formula & space group & case & theory & result \\
\hline
ScZr3C3 & P2/m, No. 10 & - & r2SCAN+rVV10 & K0 163 GPa \\
Na5SrGeSb5(PO4)12 & P2/m, No. 10 & - & r²SCAN & mean atomic volume 13 Å^3/atom \\
Sm2Mg2NiCuBi4 & R3m, No. 160 & - & HSE06+D3 & density 9.01 g/cm^3; energy relative to competing phases 26 meV atom⁻¹ \\
(0001)-oriented W2Pt2C surface & P-3m1, No. 164 & - & r²SCAN & surface energy γ 1.6 J/m^2 \\
K3Mn2H2F5 & Immm & - & r2SCAN+rVV10 & me* 5.50 m_e \\
K2Cu2TiS4 & P4_2/mcm, No. 132 & - & r²SCAN & total magnetic moment per atom 0.0 μB/atom \\
Ni7Al6Si2 & R-3m, No. 166 & - & r²SCAN & mean atomic volume 12 Å^3/atom \\
Sc15VReRu8Pt7 & R3m & (10-14) surface & GGA-PBEsol & surface energy γ 2.0 J/m^2 \\